MACE-MPA-0 (machine-learned potential) gives NaLaTi₂O₆ in I4̄2m a formation energy of -3.18 eV per atom.
LDA gives ZrMnSi₂ in Pmn2₁ (remark: doubtful: it includes the strain energy of another functional's geometry) a formation energy of -0.62 eV per atom.
SCAN predicts that TaRu₃ in Pm3̄m (remark: doubtful: it includes the strain energy of another functional's geometry) has a formation energy of -0.20 eV per atom.
MACE-MPA-0+D3(BJ) (machine-learned potential) gives Sr₂ScNbO₆ in P4/mmm a formation energy of -3.26 eV per atom.
LDA gives In2SeS in P-3m1 a formation energy of -0.56 eV per atom.
GGA-PBE gives TaVO5 in Pm a formation energy of -2.49 eV per atom.
GGA-PBE gives K₂Cd₂PSb in P3m1 a formation energy of -0.29 eV per atom.
RPBE predicts that Pb5S4Se in I-4m2 has a formation energy of -0.45 eV per atom.
GGA-PBEsol predicts that Cs₂AuBiI₆ in P4/mmm (remark: doubtful: it includes the strain energy of another functional's geometry) has a formation energy of -0.94 eV per atom.
PET-OMat-S (machine-learned potential) predicts that RuIrNi in P3m1 has a formation energy of 0.07 eV per atom.
revPBE predicts that NaLaHf₂O₆ in Fm3̄m (remark: doubtful: it includes the strain energy of another functional's geometry) has a formation energy of -2.98 eV per atom.
PET-OMat-S (machine-learned potential) predicts that YAl₃N₄ in Pmmm has a formation energy of -1.14 eV per atom.